{"compound": "tetragonal SnTiSr2O6", "space_group": "P4/mmm, tetragonal", "method": "AM05", "formation energy per atom [eV per atom]": -2.75}
{"compound": "SnS2", "space_group": "P42/mnm", "method": "r²SCAN", "remark": "doubtful: it includes the strain energy of another functional's geometry", "formation energy per atom [eV per atom]": -0.35, "measured": "SnS2 (P-3m1): formation enthalpy = -40 kcal/mol (298 K)"}